{"formula": "bare W(110)", "case": "tetrakis(tert-butoxo)hafnium adsorbed on a full inhibitor layer of trimethoxy(propyl)silane (bound by Si(nPr)(OMe)3 → SiC5H13O2* + CH2O* + ½ H2; 2.0 per nm²), less one molecule per cell,, 1.48 nm² cell", "xc": "r²SCAN+rVV10", "remark": "the reference layer relaxed to a lower form", "shortest H–W distance between the molecule and the surface (H in the molecule, W in the surface) [angstrom]": 2.46, "height of the precursor Hf atom above the topmost heavy atom of the undisturbed layer [angstrom]": 1.5, "net charge of the adsorbed molecule by Bader charge analysis [e]": -0.06}